- MoO5P (Cc): hybrid DFT (HSE06) bulk modulus in HSE06 55 GPa, shear modulus in HSE06 40 GPa, Young's modulus in HSE06 96 GPa